cubic SrTiO$_3$ (Pm-3m) doped with Ce on 6.25% of the Ti sites (1.0×10²¹ cm⁻³), periodic dopants in the neutral charge state, lattice vectors of the r2SCAN-relaxed undoped host, spin-orbit effects omitted by LAK on r²SCAN geometries (remark: not checked against measurements; forms that distort the whole host were lower) -> ratio of doped to pristine conduction band velocity where E$_F$ would lie with one electron per dopant, corrected for the array's zone folding 1, unfolded CB spectral weight at E$_F$ assuming 1 e⁻ per dopant 71 %, cerium admixture in the conduction band at the level reached if each dopant gave one electron 0.5 %, fraction of the conduction band on the replaced host atom prior to doping, at the filling level for one electron per dopant 6.0 %
SrTiO$_3$ in the cubic Pm-3m structure with 3.7% of the Ti atoms replaced by Ta (6.2×10²⁰ cm⁻³), periodic dopants in the neutral charge state, lattice vectors of the r2SCAN-relaxed undoped host, spin-orbit effects omitted by TASK on r²SCAN geometries (remark: not checked against measurements; forms that distort the whole host were lower) -> Fermi velocity relative to that of the undoped band, corrected for supercell zone folding 1.01, Fermi-surface spectral weight of the unfolded band 100 %, Ta band character at E$_F$ 1.7 %, projected weight of the undoped band on the atom to be replaced, at the Fermi surface 3.6 %
sulfur-doped 2H-MoTe$_2$ (P63/mmc) at a doping level of 2.6×10²⁰ atoms/cm³ (1% Te-site substitution), bulk layered host at its undoped r2SCAN+rVV10 lattice constants, regularly spaced neutral dopants, without spin-orbit effects by LAK on r²SCAN+rVV10 geometries (remark: not checked against measurements) -> ratio of doped to pristine conduction band velocity where E$_F$ would lie with one electron per dopant, corrected for the array's zone folding 0.99, unfolded CB spectral weight at E$_F$ assuming 1 e⁻ per dopant 99 %, sulfur admixture in the conduction band at the level reached if each dopant gave one electron 0.1 %, fraction of the conduction band on the replaced host atom prior to doping, at the filling level for one electron per dopant 0.2 %
tin-doped 2H-MoS$_2$ (P63/mmc) at a doping level of 7.7×10²⁰ atoms/cm³ (4.17% Mo-site substitution), layered bulk, q = 0 dopants in a periodic supercell, cell fixed at the host r2SCAN+rVV10 lattice, dopant site mm2, spin-orbit coupling not included by HSE06 on r²SCAN+rVV10 geometries (remark: not checked against measurements; another form is close in energy, and other methods may prefer it) -> v$_{VB}$/v$_{VB}$,0 after unfolding, at the one-hole-per-dopant energy 0.79, spectral weight remaining in the unfolded VB where the Fermi level would lie for one hole per dopant 65 %, Sn-projected weight of the valence band at the energy reached by one hole per dopant 0.6 %, valence-band projection onto the replaced host atom prior to doping, at the Fermi level of one hole per dopant 2.9 %
bulk GaAs (F-43m) in which 1.56% of the gallium sites are occupied by calcium (impurity density 3.4×10²⁰ cm⁻³), periodic dopants in the neutral charge state, lattice vectors of the r2SCAN-relaxed undoped host, spin-orbit effects omitted by LAK on r²SCAN geometries (remark: not checked against measurements; the mass is rough, as the band is strongly mixed) -> Fermi velocity relative to that of the undoped band, corrected for supercell zone folding 0.71
2H-MoS2 (P63/mmc) with Te on 6.25% of the S sites (2.3×10²¹ cm⁻³), bulk layered crystal, periodic array of neutral dopants, at the undoped r2SCAN+rVV10 lattice, no spin-orbit coupling by r²SCAN on r²SCAN+rVV10 geometries (remark: not checked against measurements) -> ratio of doped to pristine conduction band velocity where E$_F$ would lie with one electron per dopant, corrected for the array's zone folding 1.1, unfolded CB spectral weight at E$_F$ assuming 1 e⁻ per dopant 90 %, tellurium admixture in the conduction band at the level reached if each dopant gave one electron 3.8 %, fraction of the conduction band on the replaced host atom prior to doping, at the filling level for one electron per dopant 1.8 %
bulk InSb (F-43m) in which 6.25% of the indium sites are occupied by silicon (impurity density 9.0×10²⁰ cm⁻³), without spin-orbit coupling, r2SCAN+rVV10 cell size and shape kept as before doping, periodically spaced neutral dopants by r2SCAN meta-GGA (remark: not checked against measurements) -> Fermi velocity relative to that of the undoped band, corrected for supercell zone folding 0.98, Fermi-surface spectral weight of the unfolded band 76 %, Si band character at E$_F$ 7.4 %, projected weight of the undoped band on the atom to be replaced, at the Fermi surface 3.4 %
β-Ga2O3 (C2/m) with Pb on 1.67% of the Ga sites (6.3×10²⁰ cm⁻³), periodic array of neutral dopants, site beside 6 O, at the undoped r2SCAN lattice, site symmetry m, no spin-orbit coupling by r2SCAN meta-GGA (remark: not checked against measurements; another form is close in energy, and other methods may prefer it) -> ratio of doped to pristine conduction band velocity where E$_F$ would lie with one electron per dopant, corrected for the array's zone folding 0.93, unfolded CB spectral weight at E$_F$ assuming 1 e⁻ per dopant 83 %, lead admixture in the conduction band at the level reached if each dopant gave one electron 3.2 %, fraction of the conduction band on the replaced host atom prior to doping, at the filling level for one electron per dopant 0.9 %
R3m phase of InGaZnO$_4$ with tin impurities occupying 4% of the zinc lattice sites (4.9×10²⁰ per cm³), layered Ga/Zn ordering, periodically repeated neutral impurities, r2SCAN lattice of the pure host crystal, spin-orbit coupling not included by LAK on r²SCAN geometries (remark: not checked against measurements; the mass is rough, as the band is strongly mixed) -> Fermi velocity relative to that of the undoped band, corrected for supercell zone folding 1.15
β-Ga$_2$O$_3$ (C2/m) with substitutional P_Ga at a concentration of 1.6×10²¹ cm⁻³ (4.17% of Ga sites), ordered neutral dopants, site CN = 4 (O neighbors), undoped-host lattice (r2SCAN), site sym. m, w/o SOC by r2SCAN meta-GGA (remark: not checked against measurements; another form is close in energy, and other methods may prefer it) -> ratio of doped to pristine conduction band velocity where E$_F$ would lie with one electron per dopant, corrected for the array's zone folding 0.95, unfolded CB spectral weight at E$_F$ assuming 1 e⁻ per dopant 77 %, phosphorus admixture in the conduction band at the level reached if each dopant gave one electron 3.1 %, fraction of the conduction band on the replaced host atom prior to doping, at the filling level for one electron per dopant 2.0 %